Formula, Symmetry, System, Functional, Strain energy [meV per atom], Mean in-plane stress (negative in compression) [GPa]
hexagonal K5AuAs2, No. 194, -0.8% (10-10) biaxial strain, GGA-PBEsol, 0.631, -0.343